First-principles data

Compound; Symmetry; Theory; Unit-cell parameter a [Å]; Lattice constant b [Å]; Lattice parameter c [Å]; Lattice angle β of the conventional cell [°]
monoclinic CrMnFe2O6; P21/m; PBE+U; 4.955; 7.855; 5.253; 90.50